Computed values

1. triclinic InPtPd<sub>3</sub> (P-1): DFT-r2SCAN In 5p PDOS per atom integrated over occupied states 2.0, indium 5p band centre (filled states only, Fermi level at zero) -3.85 eV